Simulation summary

At the r²SCAN level, an O atom (bonded to 4 In; 2.78 Å from the defect) at an O vacancy holding two H (charge 0; as two H on metals; the missing O was bonded to 4 In; nearest metals In at 1.9 Å, In at 2.1 Å, In at 2.4 Å, In at 2.6 Å and In at 3.4 Å) in non-crystalline In-Zn oxide of metal composition In:Zn = 2:1 (remark: such values missed their lab check; a learned potential made the glass) shows a C_Q (e²qQ/h) of ¹⁷O of -2.59 MHz and an EFG asymmetry parameter η of 0.52.
According to HSE06 on r2SCAN geometries, an O atom (bonded to 2 In and 2 Zn at 1.99 to 2.40 Å) in amorphous indium gallium zinc oxide with an atomic ratio of In:Ga:Zn = 1:1:4 (defect-free, quenched sample 6) (remark: such values missed their lab check; a learned potential made the glass) has a C_Q (e²qQ/h) of ¹⁷O of -2.57 MHz.
According to r²SCAN, an O atom (bonded to 2 Ga and 1 Zn at 1.81 to 1.90 Å) in amorphous indium gallium zinc oxide with an atomic ratio of In:Ga:Zn = 1:2:1 (defect-free, quenched sample 8) (remark: such values missed their lab check; a learned potential made the glass) has a C_Q (e²qQ/h) of ¹⁷O of 5.64 MHz and an EFG asymmetry parameter η of 0.47.
According to HSE06 on r2SCAN geometries, an O atom (bonded to 2 In and 1 Zn; 3.06 Å from the defect) at an O vacancy with one H 3.4 Å away (charge -1; as H on metal; the missing O was bonded to 3 In and 1 Zn; the metals nearest to the vacant site are Ga at 1.6 Å, In at 1.7 Å, In at 2.4 Å, Zn at 3.0 Å and In at 3.6 Å) in amorphous In-Ga-Zn oxide (In:Ga:Zn = 2:1:1) (remark: such values missed their lab check; a learned potential made the glass; metals trap two of the electrons, and in HSE06 such forms are almost never as stable as charge +1) has a C_Q (e²qQ/h) of ¹⁷O of 4.43 MHz.
At the LAK on r2SCAN geometries level, an O atom (bonded to 3 Ga; 2.60 Å from the defect) at interstitial H (charge -1; as H on metal; nearest metals Ga at 1.6 Å, Zn at 2.4 Å, Ga at 2.8 Å, Zn at 2.9 Å and Ga at 3.0 Å) in amorphous indium gallium zinc oxide with an atomic ratio of In:Ga:Zn = 1:4:1 (remark: such values missed their lab check; a learned potential made the glass; usually not the lowest form at this charge) shows a C_Q (e²qQ/h) of ¹⁷O of 4.23 MHz.
According to LAK on r2SCAN geometries, an O atom (bonded to 3 Ga; 2.72 Å from the defect) at an O vacancy holding one H (charge +1; as H on metal; the missing O was bonded to 3 Ga; nearest metals Ga at 1.6 Å, Ga at 1.9 Å, Ga at 3.0 Å, Ga at 3.2 Å and Ga at 3.6 Å) in amorphous Ga-Zn oxide (Ga:Zn = 5:1) (remark: such values missed their lab check; a learned potential made the glass; includes a lasting rearrangement of the glass) has a C_Q (e²qQ/h) of ¹⁷O of 6.38 MHz.
At the HSE06 on r2SCAN geometries level, an O atom (bonded to 4 In; 3.89 Å from the defect) at interstitial H (charge -1; as a hydroxyl; nearest metals Ga at 2.3 Å, In at 2.7 Å, In at 2.8 Å, In at 2.9 Å and In at 3.1 Å) in non-crystalline In-Ga oxide of metal composition In:Ga = 3:1 (remark: such values missed their lab check; a learned potential made the glass; metals trap two of the electrons, and in HSE06 such forms are almost never as stable as charge +1; includes a lasting rearrangement of the glass) shows a C_Q (e²qQ/h) of ¹⁷O of 1.86 MHz.
According to r²SCAN, an O atom (neighbours Ga at 1.84 Å (which has 4 O), Zn at 1.87 Å (3 O), Zn at 1.91 Å (4 O); 3.13 Å from the defect) at an O vacancy holding one H (charge +1; as H on metal; the missing O was bonded to 1 Ga and 2 Zn; nearest metals Ga at 1.7 Å, Zn at 2.0 Å, Zn at 2.2 Å, Zn at 2.9 Å and Zn at 3.8 Å) in amorphous Ga-Zn oxide (Ga:Zn = 1:1) (remark: such values missed their lab check; a learned potential made the glass) has a C_Q (e²qQ/h) of ¹⁷O of 5.19 MHz and an EFG asymmetry parameter η of 0.79.
According to HSE06 on r2SCAN geometries, an O atom (bonded to 1 In and 3 Zn at 1.89 to 2.12 Å) in amorphous indium gallium zinc oxide with an atomic ratio of In:Ga:Zn = 5:1:6 (defect-free, quenched sample 7) (remark: such values missed their lab check; a learned potential made the glass) has a C_Q (e²qQ/h) of ¹⁷O of 3.32 MHz.
According to LAK on r2SCAN geometries, an O atom (bonded to 4 Zn; 3.20 Å from the defect) at interstitial H (charge -1; as a hydroxyl; nearest metals Zn at 2.5 Å, Zn at 2.5 Å, Zn at 2.8 Å, Zn at 2.9 Å and Ga at 3.0 Å) in non-crystalline Ga-Zn oxide of metal composition Ga:Zn = 1:5 (remark: such values missed their lab check; a learned potential made the glass; metals trap two of the electrons, and in HSE06 such forms are almost never as stable as charge +1; includes a lasting rearrangement of the glass) has a C_Q (e²qQ/h) of ¹⁷O of -1.73 MHz.
According to HSE06 on r2SCAN geometries, an O atom (bonded to 3 In; 2.92 Å from the defect) at interstitial H (charge -1; as H on metal; nearest metals Ga at 1.6 Å, In at 2.3 Å, In at 2.9 Å, In at 3.5 Å and In at 3.6 Å) in amorphous In-Ga oxide (In:Ga = 2:1) (remark: such values missed their lab check; a learned potential made the glass; usually not the lowest form at this charge; includes a lasting rearrangement of the glass) has a C_Q (e²qQ/h) of ¹⁷O of 4.38 MHz.
At the LAK on r2SCAN geometries level, an O atom (bonded to 3 In; 3.19 Å from the defect) at an O vacancy with one H 4.0 Å away (charge -1; as H on metal; the missing O was bonded to 2 In and 1 Ga; the metals nearest to the vacant site are Zn at 1.7 Å, In at 2.0 Å, In at 2.5 Å, Zn at 3.0 Å and Ga at 3.5 Å) in a-InGaZnO$_{4}$ (cooling rate 270 K/ps) (remark: such values missed their lab check; a learned potential made the glass; it may ionize in a larger cell; metals trap two of the electrons, and in HSE06 such forms are almost never as stable as charge +1) shows a C_Q (e²qQ/h) of ¹⁷O of 3.35 MHz.
At the LAK on r2SCAN geometries level, an O atom (bonded to 4 In; 3.68 Å from the defect) at interstitial H (charge -1; as a hydroxyl; nearest metals In at 2.6 Å, In at 2.7 Å, In at 2.7 Å, In at 2.7 Å and In at 2.9 Å) in amorphous form of In$_{2}$O$_{3}$ (remark: such values missed their lab check; a learned potential made the glass; it may ionize in a larger cell; metals trap two of the electrons, and in HSE06 such forms are almost never as stable as charge +1; the sign means little, as η is near 1) shows a C_Q (e²qQ/h) of ¹⁷O of -2.29 MHz.
At the r²SCAN level, an O atom (bonded to 1 In and 2 Ga; 2.77 Å from the defect) at interstitial H (charge +1; as a hydroxyl; nearest metals Ga at 2.5 Å, In at 2.6 Å, Ga at 2.6 Å, Ga at 2.7 Å and In at 2.8 Å) in non-crystalline In-Ga oxide of metal composition In:Ga = 1:5 (remark: such values missed their lab check; a learned potential made the glass) shows a C_Q (e²qQ/h) of ¹⁷O of 5.09 MHz and an EFG asymmetry parameter η of 0.21.
According to LAK on r2SCAN geometries, an O atom (neighbours Zn at 1.96 Å (which has 4 O), Zn at 1.99 Å (3 O), Zn at 2.05 Å (4 O), In at 2.08 Å (6 O); 2.52 Å from the defect) at an O vacancy with one H 2.1 Å away (charge -1; as H on metal; the missing O was bonded to 2 Ga and 1 Zn; the metals nearest to the vacant site are Ga at 1.4 Å, Ga at 1.4 Å, Zn at 2.1 Å, In at 3.1 Å and Zn at 3.1 Å) in amorphous indium gallium zinc oxide with an atomic ratio of In:Ga:Zn = 1:1:2 (remark: such values missed their lab check; a learned potential made the glass; metals trap two of the electrons, and in HSE06 such forms are almost never as stable as charge +1) has a C_Q (e²qQ/h) of ¹⁷O of -3.17 MHz and an EFG asymmetry parameter η of 0.20.
According to HSE06 on r2SCAN geometries, an O atom (bonded to 3 Ga; 2.65 Å from the defect) at an O vacancy (charge +2; the missing O was bonded to 3 Ga; nearest metals Ga at 1.8 Å, Ga at 2.1 Å, Ga at 2.4 Å, Ga at 2.8 Å and Ga at 3.3 Å) in amorphous Ga2O3 (remark: such values missed their lab check; a learned potential made the glass; the structure isn't a minimum in HSE06; includes a lasting rearrangement of the glass) has a C_Q (e²qQ/h) of ¹⁷O of 5.17 MHz.